Computed values

Within r2SCAN meta-GGA, an O interstitial in InGaZnO4 (indium gallium zinc oxide) [P2/m] (ordered-cation model, N↑ − N↓ equivalent to 1 μB at q = +1 and 0 μB at q = 0) (remark: one charge would lose its carrier to a band; from an extrapolated curve; such values missed their lab check) is found to have a lattice relaxation energy in charge state +1, starting from the relaxed structure of charge state 0 of 0.83 eV and an electron–phonon coupling strength (Huang–Rhys factor) in charge state +1, from the geometry of charge state 0 of 29.
Within transition-state theory on HSE06-D3(BJ)//r2SCAN+rVV10, the reaction N-H* + Ru(C6H6)(chd) → N-Ru(C6H6)(chd·H)* (Ru(C6H6)(chd) = (benzene)(1,3-cyclohexadiene)ruthenium) on amorphous Si3N4 with 4.3 NH2 and 4.3 NH per nm² (1.16 nm² cell, gas at 10 Pa) (remark: r2SCAN+rVV10 missed its lab check on sticking probabilities; a lower path may exist; its edge-sharing tetrahedra may be unusually reactive; one patch of a glass that a learned potential made; other bonds change too; the slab has a lower form) is found to have an Arrhenius activation energy of the reaction from the adsorbed state at 250 °C of 1.88 eV, a log10 k_fwd (k_fwd in s⁻¹, adsorbed reactant) at 250 °C of -4.8, a log10 of the reverse rate constant in s⁻¹ at 250 °C of 5.4 and a log10(forward TOF / s⁻¹) at 250 °C, without the back reaction of -9.8.
Mg migration by the vacancy mechanism in CoSi2 [Fm-3m] (on Si's site, paired with a vacancy of Si) was studied in r2SCAN meta-GGA (remark: not checked against measurements; the host rearranges differently round the pair and the lone vacancy), where its solute–vacancy binding energy (positive = attractive) equals 0.41 eV.
Within optB88-vdW//rev-vdW-DF2, the reaction CHCHCH* → C2H2* + CH* on Ni/Si-terminated NiSi(111) (remark: the same calculation in rev-vdW-DF2 missed its lab check; a much lower path may exist) is found to have an activation energy from the adsorbed reactant of 1.67 eV.
A Ga atom (bonded to 4 O; 3.88 Å from the defect) at an O vacancy holding one H (charge -1; as H on metal; the missing O was bonded to 4 Zn; nearest metals Zn at 1.4 Å, Zn at 1.6 Å, Zn at 1.8 Å, Zn at 2.2 Å and Zn at 3.6 Å) in amorphous GaZnO_x (Ga/Zn = 1/5) was studied in LAK on r2SCAN geometries (remark: such values missed their lab check; a learned potential made the glass; metals trap two of the electrons, and in HSE06 such forms are almost never as stable as charge +1), where its nuclear quadrupole coupling constant C_Q of ⁷¹Ga equals 29.8 MHz.
The complex formed by a Zr vacancy and an O vacancy in HfZrO4 (hafnium zirconate) [Pc] (polar orthorhombic phase, Hf and Zr in alternate (001) planes, charge -2, on the O site with 2 Zr at 2.04 to 2.16 Å and 1 Hf at 2.13 Å, atom: Zr with 6 O at 2.00 to 2.26 Å, 2.4 Å from the defect) was studied in HSE06 ΔSCF on r2SCAN geometries (remark: such values missed their lab check, which had only other elements), where its Zr 3d core-level binding energy shift from the defect-free crystal equals -0.19 eV.
The reaction SiH3(NiPr2) → SiH2(NiPr2)* + H* (SiH3(NiPr2) = (diisopropylamino)silane) at a full inhibitor layer of butanethiol (bound by BuSH → C4H9S* + ½ H2; 5.7 per nm²), less one molecule per cell, on bare Ru(0001) (1.57 nm² cell) was studied in optB88-vdW//r2SCAN+rVV10 (remark: not checked against measurements; the top may be a constrained point on the way into the layer), where its TS energy relative to separated reactants equals 0.08 eV.
Within r2SCAN+rVV10 on r2SCAN geometries, an extra Mg atom in fluorosilicate glass (SiOF) with 7% F (E_F = E_g/2 above the VBM) (remark: not checked against measurements; the glass is a bond-switching model) is found to have an energetically favoured charge state of 2 e.
Si dangling bond back-bonded to two N and one O near the Si2N2O/Si(001) interface (3.5 Å into the amorphous Si2N2O from interface 1, total charge 0, reaction: Si• + HCl → Si-Cl + H) was studied in LC-ωPBE (remark: one path at one site in one model; an end point may not be fully relaxed; the products have a lower arrangement; not checked against measurements), where its E_FS relative to neutral DB + HCl(g) equals 1.22 eV.
Hf0.5Zr0.5O2:Y (Pca2₁, 6.25% cation-site substitution, 1.56% of O sites vacant for charge balance) ((111) thin film, in-plane biaxial strain -1%, one Hf15Zr15Y2O63 quasirandom supercell, homogeneous ferroelectric switching along the Pbcm path in which O²⁻ penetrates the cation planes) was studied in r2SCAN+rVV10, where its mean anion travel with respect to the cation sublattice equals 0.692 angstrom and its average dynamical charge per anion along the switching path equals -2.02 e.
The reaction O-Ti(NMe2)3* + H2O → O-Ti(NMe2)2(OH)* + HNMe2 (co-reactant's ligand exchange; following O-H* + Ti(NMe2)4 → O-Ti(NMe2)3* + HNMe2; the grafted Ti is bonded to one O of the surface) on hydroxylated anatase TiO2(001), with 4.7 terminal OH per nm² (1.28 nm² cell) was studied in rev-vdW-DF2//r2SCAN+rVV10 (remark: not checked against measurements), where its reactant adsorption energy (negative if bound) equals -0.63 eV, its net reaction energy including product desorption, from separated reactants to separated products equals -0.41 eV, its reaction energy from separated reactants to separated products, best site found equals -0.57 eV, its ΔE_rxn from the separated reactants to the adsorbed products, prior to desorption equals -0.66 eV and its E_des of the gaseous product equals 0.24 eV.
the reaction AlH3Cl* → AlH2Cl* + H* on Al/Rh-terminated RhAl(110) was studied in harmonic transition-state theory on optB88-vdW//rev-vdW-DF2 (remark: the same calculation in rev-vdW-DF2 missed its lab check on barriers), where its log10 k_f(200 °C) in s⁻¹ equals 12.6, its log10 k_f(300 °C) in s⁻¹ equals 12.7, its log10 k_f(400 °C) in s⁻¹ equals 12.8 and its log10 of the reverse rate constant in s⁻¹ at 300 °C, per site at unit coverages equals 8.6.